First-principles data

Formula; Symmetry; Case; Theory; Result
Zr8Cu; I4/mmm; (100) surface, film thickness 9.5 Å; DFT-PBEsol; density of states within about 0.2 eV of the Fermi level 1.282 states/eV per atom
Ir3InAl2; P4/mmm; (110) surface, 8.4 Å film; DFT-PBEsol; work function 5.0 eV
PdNiGe; P4/nmm; point defect Sb_{Pd}, 1 in every 8 substituted; DFT (LDA); density of states within about 0.4 eV of the Fermi level 0.403 states/eV per atom
VTaNbC3; I4mm; (110) surface, 4.4 Å film; DFT-r2SCAN; work function 3.4 eV